Calculated properties

Cr₄AlCuS₈ [F4̄3m], (111) biaxial strain, ε = -2% / PBE / net magnetic moment μ 0.85 μ_B/atom
CoFeB₂ [Pmn2₁], uniaxial [010] strain of +3%, laterally clamped / PBEsol / net magnetic moment μ 0.29 μ_B/atom
titanite-type MnSi₂O₅, opposite spins on successive (001) layers / PBE0 / net magnetic moment μ 0.00 μ_B/atom
NbVO₄ [I4̄m2] / PBE / net magnetic moment μ 0.31 μ_B/atom